Simulation summary

Calculations on the reaction Mo((CH3)3CN)2(N(CH3)2)2* + O* → Mo(CH3C(CH2)(CH3)N)((CH3)3CN)(N(CH3)2)2* + OH* on Mo(110) precovered with 4.6 O per nm² (surface cell area 1.75 nm²) with rev-vdW-DF2 (remark: this method missed its lab check on clean surfaces' barriers; the clean surface's cell may differ in width) yield a transition-state destabilization relative to the clean surface, both energies referenced to the gas (positive = less stable) of 1.09 eV.